According to r²SCAN, Y3Ag3In8 [Immm] has a first-neighbor distance r(Ag–In) of 2.83 Å, a distance between nearest silver atoms of 2.86 Å, a distance between nearest indium atoms of 2.87 Å, a first-neighbor distance r(Y–Ag) of 3.23 Å and a first-neighbor distance r(Y–In) of 3.30 Å.
According to r²SCAN+U, Li3Mo(PO4)2 [C2/m] has a first-neighbor distance r(P–O) of 1.50 Å, a first-neighbor distance r(Li–O) of 1.92 Å and a first-neighbor distance r(Mo–O) of 2.12 Å.
At the r²SCAN+rVV10 level, SrHgNpI6 [P312] shows a first-neighbor distance r(Np–I) of 3.02 Å, a first-neighbor distance r(Sr–I) of 3.27 Å and a first-neighbor distance r(Hg–I) of 3.48 Å.
According to r²SCAN, Rb2CdH4 [Pnma] has a first-neighbor distance r(Cd–H) of 1.82 Å and a first-neighbor distance r(Rb–H) of 2.89 Å.
According to r²SCAN, Ho3Co11B4 [P6/mmm] has a first-neighbor distance r(Co–B) of 2.03 Å, a distance between nearest cobalt atoms of 2.41 Å and a first-neighbor distance r(Ho–Co) of 2.87 Å.
At the r²SCAN level, HfZrSbAs [P-6m2] shows a first-neighbor distance r(Hf–As) of 2.66 Å, a first-neighbor distance r(Zr–As) of 2.69 Å, a first-neighbor distance r(Hf–Sb) of 2.93 Å and a first-neighbor distance r(Zr–Sb) of 2.96 Å.
According to r²SCAN, YVFe2 [P4/mmm] has a first-neighbor distance r(V–Fe) of 2.55 Å and a first-neighbor distance r(Y–Fe) of 3.05 Å.
According to r²SCAN+rVV10, NbTe3 [Cmcm] has a first-neighbor distance r(Nb–Te) of 2.85 Å.